Calculated properties

crystal  symmetry  theory  remark  electron effective mass [electron masses]
Mg₂PbSiPAs₃  P1  WC  doubtful  0.08
LiAgGa₂Se₄ (lithium silver gallium selenide)  I4̄  DFT (LDA)  -  0.13